With PBEsol, we obtain for LaScAl2O6 (P-3m1) a median optical transition energy of 8.723 eV.

With LAK, we obtain for alpha-PbO2-type SnO2 (Pbcn) (+1.2% uniaxial strain along [001]) a median optical transition energy of 10.10 eV.

With mTASK, we obtain for Mg2ZrTiO6 (R3) ((11-20) plane strained biaxially by +3%) a median optical transition energy of 8.697 eV.

Calculations on Ag3P11 (Cm) (-1% biaxial strain in the (100) plane) with PBEsol yield a median optical transition energy of 3.510 eV, an elastic strain energy of 1.599 meV atom⁻¹ and a mean biaxial stress (tension positive) of -1.234 GPa.